DFT results

Calculations on Cs2Cd2SSe2 (C2/m) (+2% biaxial strain in the (100) plane, other dimensions held) with r²SCAN (remark: without LO-TO splitting) yield a highest optical phonon frequency at Γ of 325 1/cm.
With DFT-LDA, we obtain for Pt2AuIn (P4/mmm) a calculated energy gap of 0.00 eV.
Calculations on orthorhombic BaNi3O4 (Cmmm) with r²SCAN (remark: doubtful: the run may have ended in a false, metastable or unconverged electronic or spin state) yield a DOS near E_F (about ±0.2 eV) of 0.443 states/eV per atom and a spin polarisation in the vicinity of the Fermi level of -99.64 %.
Calculations on trigonal ZrSiC2 (P3m1) (+2.4% biaxial strain in the (0001) plane) with QSGW yield a calculated direct band gap of 1.566 eV.
With PET-OMAD-S (machine-learned potential), we obtain for BeGa2SiN4 (I-42m) a formation energy of -0.95 eV per atom.
With AM05, we obtain for CuIn2 (P4/mmm) a V/N of 20.8 Å^3/atom.
With r²SCAN+SOC, we obtain for rhombohedral YZrP2 (R-3m) a DOS near E_F (about ±0.2 eV) of 0.374 states/eV per atom and a Fermi velocity averaged over the Fermi surface of 6.503 10⁵ m/s.
With vdW-DF-cx, we obtain for tetragonal HfTa2N (P4/nmm) a formation energy of -1.03 eV per atom.